Al<sub>2</sub>Hf<sub>2</sub>O<sub>7</sub> [C2/m]
functional: MACE-MPA-0 (machine-learned potential)
remark: without LO-TO splitting
top optical phonon: 881 cm⁻¹

Ba4SeS2Te [Pmmm], +1.5% uniaxial strain along [001]
functional: MACE-MPA-0 (machine-learned potential)
volume: 38 Å³ per atom

GaBiS2 [P2/c]
functional: r2SCAN
density of states within about 0.2 eV of the Fermi level: 0.111 states/eV per atom

Sn<sub>3</sub>Pb<sub>2</sub>Si<sub>3</sub> [Amm2], at 1 GPa
functional: LDA
remark: without LO-TO splitting
top optical phonon: 408 cm⁻¹